With r²SCAN, we obtain for diffusion of Zn-site Si via Zn vacancies in wurtzite zinc(II) oxide (P6₃mc) (path: the lowest for long-range travel within one plane, charge 0) (remark: a rival form or path lies close; not checked against measurements) a migration barrier at a hydrostatic volumetric strain of -1.5% of 2.528 eV, a migration barrier at a hydrostatic volumetric strain of +1.5% of 2.613 eV, a migration energy at -2% biaxial strain in the (001) plane of 2.535 eV, a migration energy at +2% biaxial strain in the (001) plane of 2.587 eV, a diffusion barrier for the most favourable orientation under uniaxial [100] loading, strain -1% of 2.560 eV and a diffusion barrier for the most favourable orientation under uniaxial [100] loading, strain +1% of 2.580 eV.
With r2SCAN+rVV10, we obtain for the ligand transfer F* + BCl3 → Cl* + BFCl2, which hands Cl to a top Hf atom (originally bonded to 5 F and 3 O) on F-terminated m-HfO₂(1̄11) (18.3 F nm⁻²) (lateral cell area of 1.31 nm²) (remark: this method missed its lab check on barriers; a lower path may exist; a surface atom is also pulled from its site; the starting site has a lower form; the surface is metastable, as it has a lower form) a barrier height measured from the adsorbed state of 0.92 eV, a transition-state energy vs. reactants at infinite separation of 0.47 eV and a reverse activation barrier relative to the adsorbed products of 0.57 eV.
Calculations on Pd₉Hf₅P₇ (Amm2) (r2SCAN-relaxed structure, a < c < b) with HSE yield a ballistic-limit conductance per cross-sectional area, current crossing the (111) plane of 0.176 ×10¹⁵ S/m².
Calculations on gaseous SiO2 (name: silicon dioxide) with CCSD(T)//ωB97X-D3(BJ) yield a VIE of 12.80 eV and an adiabatic IE of 12.64 eV.
With PBE0-D3(BJ)//ωB97X-D3(BJ), we obtain for an intermediate in the gas-phase ligand metathesis IrF₆ + SiCl₄ → IrClF₅ + SiCl₃F (quartet, whose only reacting bonds are the old Ir-F and the new Si-F) (remark: not checked against measurements; strong spin-orbit coupling is left out) an enthalpy minus the summed enthalpies of the isolated reactants, all at 298 K of 71.8 kJ/mol.
Calculations on polar o-ZrO₂ co-doped on the cation sublattice with Al (6.25%) and W (3.12%) (σ = 0, Zr₂₉Al₂WO₆₄ SQS (one configuration), monodomain, direction 1 = longest axis, direction 3 = +P defined from the fluorite structure) with LDA (remark: not checked against measurements) yield a C11 of 358 GPa, a C22 of 380 GPa, a C33 of 373 GPa, a C23 of 129 GPa, a C13 of 113 GPa and a C12 of 142 GPa.
With scalar-relativistic PBE0, we obtain for the sodium–strontium neutral-atom pair in isolation (lowest electronic state found, classical scattering, repulsive part of the potential, vs. center-of-mass energy) (remark: not checked against measurements) a transport cross-section σtr at E = 100 eV of 3.48 Å², a transport cross-section σtr at E = 300 eV of 1.90 Å², a transport cross-section σtr at E = 1000 eV of 0.935 Å² and a transport cross-section σtr at E = 3000 eV of 0.423 Å².
Calculations on (Na, B)-codoped w-ZnO with Na on 4.17% and B on 4.17% of cation sites (fully relaxed, single Zn₄₄Na₂B₂O₄₈ SQS, single domain) with r2SCAN+rVV10 (remark: not checked against measurements) yield a piezoelectric coefficient e33 of 1.26 C/m², a piezoelectric coefficient e31 of -0.61 C/m², a piezoelectric coefficient e15 of -0.51 C/m² and an e31,f of -1.26 C/m².
With PBEsol ΔSCF on HSE06 geometries, we obtain for an Al atom (bonded to 2 O at 1.78 to 1.87 Å and 2 N at 1.79 to 1.85 Å; 1.7 Å from the defect's centre; 0.7 Å into the amorphous Al2O3 from the interface at the N face (000-1) of Al0.25Ga0.75N) at an O vacancy (charge 0; 1.1 Å into the amorphous Al2O3 from the interface at the N face (000-1) of Al0.25Ga0.75N) in a stack of Al₂O₃-on-Al₀.₂₅Ga₀.₇₅N heterostructure with (0001) substrate orientation (remark: atoms' shifts narrowly missed their lab check; one small model of the interface; the glass has partly ordered; atoms move off their sites; the frozen core made Al's shifts 12% off in test molecules; includes this model's interface dipole) an Al 2p BE shift (reference: mean line position inside defect-free Al₀.₂₅Ga₀.₇₅N) of 0.12 eV, a ΔE_init(Al 2p) relative to the mean binding energy inside defect-free Al₀.₂₅Ga₀.₇₅N of -0.16 eV and an Al 2p final-state shift vs. the average peak position in the interior of the pristine Al₀.₂₅Ga₀.₇₅N of 0.28 eV.
With GGA-PBEsol, we obtain for O_i in an m-HfO₂(010) stack between TiN(001) electrodes with 3.7 O/nm² in excess (located in the electrode at a distance of 2.3 Å from interface #1, areal concentration 9.4×10¹³ cm⁻²) (remark: one site in one model; the defect moves or rebonds away from this site; not checked against measurements) a ΔEf at the gate-electrode Fermi level, O₂ molecules as reference of 0.60 eV.
Calculations on NMe3 adsorbed on α-cristobalite SiO2(101) with 2.4 OSiMe3 and 2.4 OH per nm² (0.61 intact molecules per nm²) with r2SCAN+rVV10 (remark: distant slab atoms move, so it may depend on the cell's size; one of several forms of this termination) yield a total Bader charge summed over the adsorbate atoms, net of nuclear charge of 0.08 e and a ΔE_vac on adsorption of -0.21 eV.
Calculations on the vapor-phase conversion of RhCl(PF₃)₂ into RhH(OH)Cl(PF₃)₂ via H₂O oxidative addition with PBE0-D3(BJ)//ωB97X-D3(BJ) (remark: the same calculation in ωB97M-V missed its lab check on transition metals' reaction enthalpies; a species has a lower, rearranged form) yield a molar reaction enthalpy ΔrH at T = 298 K of 22.1 kJ/mol.
With rev-vdW-DF2, we obtain for the reaction HI* → H* + I* on Al-terminated θ-CuAl2(001) precovered with 10.9 F per nm² (simulation cell of 1.46 nm² in the surface plane) (remark: this method missed its lab check on clean surfaces' barriers; the surface itself rearranges; the layer has a lower arrangement that the search missed; counts from the reactant's rearranged layer; the top may be too high, as its layer is in a higher form than the reactant's; the search may have missed a lower arrangement of the layer; may include a further rebuilding of the surface; only an estimate, as no saddle converged; the top lies below the separated reactants or products) a reverse activation barrier from the separately adsorbed products of 2.02 eV.
Calculations on the formation of [Pd(C₃H₄N₂)(H₂O)₃]²⁺ from [Pd(H₂O)₄]²⁺ and C₃H₄N₂ in aqueous solution with release of H₂O (ligand, in any protonation state: imidazole) with ωB97M-V/SMD//B3LYP-D4 with 12 explicit outer waters plus a DLPNO-CCSD(T) correction found without them (remark: the same calculation in ωB97M-V/SMD missed its lab check; the method's mean absolute error on like measurements is 2.3 log units; a structure keeps a stray imaginary mode) yield a decadic logarithm of the complexation constant at 25 °C of 12.8.
With harmonic transition-state theory on rev-vdW-DF2, we obtain for SiH₃CH₃* → SiH₂CH₃* + H* on Ni/Si-terminated NiSi(111) (remark: this method missed its lab check on barriers) a lg(k_fwd/s⁻¹) at 200 °C of 9.9, a lg(k_fwd/s⁻¹) at 300 °C of 10.2, a lg(k_fwd/s⁻¹) at 400 °C of 10.4, a common logarithm of the rate constant of the back reaction in s⁻¹ per site, at 300 °C and unit coverages of 0.8 and a log10 of the reactive sticking probability at 300 °C of -1.5.
Calculations on an O atom (bonded to 2 Si at 1.61 to 1.64 Å with an angle of 151°; 4.1 Å from the defect's centre; 0.9 Å into the amorphous SiO2 from the interface) at a Si dangling bond (backed by three Si, a centre of the Pb family) (charge +1; 1.2 Å into the Si from the interface) in a stack of (111)Si/SiO₂ structure with r2SCAN ΔSCF on HSE06 geometries (remark: atoms' shifts narrowly missed their lab check; one small model of the interface; a final state kept from drawing electrons into an empty level) yield an O 1s CLS vs. mean BE inside defect-free a-SiO₂ of -0.62 eV.